lithium diffusing through bulk rhodium by DFT (PBEsol) (remark: the same calculation in r2SCAN missed its lab check) → activation energy including any defect formation 3.79 eV
Zr diffusion along the Σ9 (221)[1-10] symmetric tilt grain boundary in fcc Cu by DFT (PBEsol) (remark: the same calculation in r2SCAN missed its lab check) → activation energy including any defect formation (along [1-10]) 0.99 eV